Measurements on PbTe (Fm-3m) find an ionisation energy of 5 eV (photoemission threshold). We ran r2SCAN meta-GGA on the (110) surface of rock-salt PbTe (space group Fm-3m) (4.6 Å film) and found that its valence band maximum below the vacuum level is 4.96 eV.
When a 2D sheet of Bi2BrCl2I3 is calculated with revPBE+D3(BJ) (remark: doubtful), the valence band maximum below the vacuum level is 6.72 eV.
We ran r2SCAN meta-GGA on Cd3Se2S(100) surface (space group Imm2, no. 44) (slab thickness = 6.5 Å) and found that its valence band maximum below the vacuum level is 5.99 eV.
We ran LAK on a 2D sheet of AlGa5Se6 (remark: doubtful) and found that its valence band maximum below the vacuum level is 6.08 eV.
When the (11-20) surface of GaAl2PAs2 (space group P3m1) (5.9 Å film) is calculated with rev-vdW-DF2, the valence band maximum below the vacuum level is 5.51 eV.
We ran DFT (PBEsol) on the (0001) surface of Lu2S3 (space group R-3c) (9.0 Å film) and found that its valence band maximum below the vacuum level is 7.03 eV.
We ran HSE03 on B2PSb(11-20) surface (space group P3m1, no. 156) (slab thickness = 3.5 Å) and found that its valence band maximum below the vacuum level is 5.52 eV.
We ran r2SCAN meta-GGA on a 2D sheet of Sn4Mg3CdO8 (remark: doubtful) and found that its valence band maximum below the vacuum level is 5.73 eV.
We ran DFT (PBEsol) on a (11-20) film of B2NP (about 7 Å thick (on the ordered crystal's own axes)) and found that its valence band maximum below the vacuum level is 5.02 eV.
We ran DFT (PBEsol) on the (100) surface of Cd3SeTe2 (space group Imm2) (6.8 Å film) and found that its valence band maximum below the vacuum level is 5.36 eV.
We ran DFT (PBEsol) on LaCuOSe(100) surface (space group P4/nmm, no. 129) (slab thickness = 4.0 Å) and found that its valence band maximum below the vacuum level is 4.01 eV.
When a 2D sheet of ZrSSe (space group C2/m, no. 12) (2 ML) is calculated with rev-vdW-DF2, the valence band maximum below the vacuum level is 6.04 eV.